Calculated properties

When a Zn atom (bonded to 4 O; 3.18 Å from the defect) at interstitial H (charge -1; as H on metal; nearest metals Zn at 1.6 Å, In at 1.8 Å, Zn at 2.4 Å, Zn at 2.9 Å and Zn at 3.1 Å) in amorphous InZnO_x (In/Zn = 1/2) is calculated with DFT-r2SCAN (remark: not checked against measurements; a learned potential made the glass; usually not the lowest form at this charge; without the cell's charged background, about 0.2 eV higher per unit of positive charge; with the core hole its sign may differ), the ΔE$_{B}$(Zn 1s, initial state) with respect to the pristine-film Zn average is 0.33 eV and the Zn 1s binding energy shift in the initial-state approximation, relative to the same atom without the defect is -0.01 eV.
When a Zn atom (bonded to 4 O; 3.76 Å from the defect) at an O vacancy holding one H (charge +1; as H on metal; the missing O was bonded to 2 In and 2 Zn; nearest metals Zn at 1.9 Å, In at 2.2 Å, In at 2.4 Å, Zn at 2.7 Å and Zn at 3.6 Å) in amorphous InZnO_x (In/Zn = 1/5) is calculated with DFT-r2SCAN (remark: not checked against measurements; a learned potential made the glass; without the cell's charged background, about 0.2 eV higher per unit of positive charge; with the core hole its sign may differ), the ΔE$_{B}$(Zn 1s, initial state) with respect to the pristine-film Zn average is 0.05 eV and the Zn 1s binding energy shift in the initial-state approximation, relative to the same atom without the defect is 0.08 eV.
When a Zn atom (bonded to 4 O; 2.86 Å from the defect) at interstitial H (charge +1; as a hydroxyl; nearest metals Zn at 2.3 Å, Zn at 2.4 Å, In at 2.7 Å, Zn at 2.9 Å and Zn at 3.2 Å) in amorphous InZnO_x (In/Zn = 1/3) is calculated with DFT-r2SCAN (remark: not checked against measurements; a learned potential made the glass; includes a lasting rearrangement of the glass; without the cell's charged background, about 0.2 eV higher per unit of positive charge; with the core hole its sign may differ), the ΔE$_{B}$(Zn 1s, initial state) with respect to the pristine-film Zn average is -0.14 eV and the Zn 1s binding energy shift in the initial-state approximation, relative to the same atom without the defect is 0.09 eV.
We ran DFT-r2SCAN on a Zn atom (bonded to 4 O; 3.65 Å from the defect) at interstitial H (charge -1; as H on metal; nearest metals Zn at 1.7 Å, Zn at 1.8 Å, Zn at 1.9 Å, Ga at 3.5 Å and In at 3.5 Å) in amorphous 2:1:3 indium-gallium-zinc oxide (remark: not checked against measurements; a learned potential made the glass; usually not the lowest form at this charge; includes a lasting rearrangement of the glass; without the cell's charged background, about 0.2 eV higher per unit of positive charge; with the core hole its sign may differ) and found that its ΔE$_{B}$(Zn 1s, initial state) with respect to the pristine-film Zn average is 0.06 eV and its Zn 1s binding energy shift in the initial-state approximation, relative to the same atom without the defect is -0.12 eV.
When a Zn atom (bonded to 4 O; 3.18 Å from the defect) at an O vacancy holding one H (charge +1; as H on metal; the missing O was bonded to 1 In, 1 Ga and 1 Zn; nearest metals Ga at 1.7 Å, In at 2.0 Å, Zn at 3.2 Å, Ga at 3.2 Å and In at 3.7 Å) in amorphous 3:2:1 indium-gallium-zinc oxide is calculated with DFT-r2SCAN (remark: not checked against measurements; a learned potential made the glass; includes a lasting rearrangement of the glass; without the cell's charged background, about 0.2 eV higher per unit of positive charge; with the core hole its sign may differ), the ΔE$_{B}$(Zn 1s, initial state) with respect to the pristine-film Zn average is 0.67 eV and the Zn 1s binding energy shift in the initial-state approximation, relative to the same atom without the defect is 0.37 eV.
We ran DFT-r2SCAN on a Zn atom (neighbours O at 2.08, 2.13, 2.15 and 2.15 Å; H at 1.58 Å; nearest metal Zn at 2.73 Å; 1.58 Å from the defect) at an O vacancy with one H 2.7 Å away (charge -1; as H on metal; the missing O was bonded to 1 In and 3 Zn; the metals nearest to the vacant site are In at 1.4 Å, Zn at 2.2 Å, Zn at 2.4 Å, Zn at 3.0 Å and In at 3.2 Å) in InGaZnO$_{4}$ in the amorphous state (remark: not checked against measurements; a learned potential made the glass; metals trap two of the electrons, and in HSE06 such forms are almost never as stable as charge +1; includes a lasting rearrangement of the glass; without the cell's charged background, about 0.2 eV higher per unit of positive charge; with the core hole its sign may differ) and found that its ΔE$_{B}$(Zn 1s, initial state) with respect to the pristine-film Zn average is 0.65 eV and its Zn 1s binding energy shift in the initial-state approximation, relative to the same atom without the defect is 0.37 eV.
When a Zn atom (bonded to 4 O; 2.61 Å from the defect) at interstitial H (charge +1; as a hydroxyl; nearest metals Ga at 2.5 Å, Zn at 2.6 Å, Zn at 2.9 Å, Zn at 2.9 Å and Zn at 3.0 Å) in amorphous GaZnO_x (Ga/Zn = 1/5) is calculated with DFT-r2SCAN (remark: not checked against measurements; a learned potential made the glass; without the cell's charged background, about 0.2 eV higher per unit of positive charge; with the core hole its sign may differ), the ΔE$_{B}$(Zn 1s, initial state) with respect to the pristine-film Zn average is 0.49 eV and the Zn 1s binding energy shift in the initial-state approximation, relative to the same atom without the defect is 0.26 eV.
When a Zn atom (bonded to 4 O; 3.44 Å from the defect) at an O vacancy with one H 3.1 Å away (charge -1; as H on metal; the missing O was bonded to 3 Ga; the metals nearest to the vacant site are Ga at 1.6 Å, Ga at 2.3 Å, Ga at 2.6 Å, Ga at 3.0 Å and Zn at 3.2 Å) in amorphous 1:4:1 indium-gallium-zinc oxide is calculated with DFT-r2SCAN (remark: not checked against measurements; a learned potential made the glass; it may ionize in a larger cell; metals trap two of the electrons, and in HSE06 such forms are almost never as stable as charge +1; includes a lasting rearrangement of the glass; without the cell's charged background, about 0.2 eV higher per unit of positive charge; with the core hole its sign may differ), the ΔE$_{B}$(Zn 1s, initial state) with respect to the pristine-film Zn average is 0.30 eV and the Zn 1s binding energy shift in the initial-state approximation, relative to the same atom without the defect is -0.21 eV.